1. trigonal Ni₂PdSn₂ (P3m1): HSE06 hybrid DFT DOS near E_F (about ±0.2 eV) 0.316 states/eV per atom
2. orthorhombic TiTaIrCo₅ (Pmm2): DFT (PBEsol) DOS near E_F (about ±0.2 eV) 1.007 states/eV per atom, Voigt–Reuss–Hill shear modulus 144.5 GPa, Hill-averaged Young's modulus 367.8 GPa, polycrystalline Poisson's ratio ν (Hill average) 0.272, polycrystalline longitudinal sound velocity 6.066 km/s, v_t (polycrystal) 3.393 km/s
3. tetragonal AlSc₂CSn (P4/mmm): LAK DOS near E_F (about ±0.2 eV) 0.468 states/eV per atom
4. orthorhombic Ca₄AgSnN₂ (Amm2): DFT-LDA DOS near E_F (about ±0.2 eV) 0.278 states/eV per atom